transition-state theory on r²SCAN+rVV10 predicts that one H2O molecule in low-density amorphous SiO2 (at one cell's bottleneck, centred 3.12 Å from the nearest atom of the undisturbed glass, closest contact H to O 2.25 Å) (remark: not checked against measurements; the glass is a bond-switching model; may hold only below about 10^5 Pa; a lower path may be missing; uncertain by an order of magnitude or more; a real film may be far more permeable) has a log10 of the permeability in mol/(m s Pa) (that cell's, dilute gas, 25 °C) of -10.2.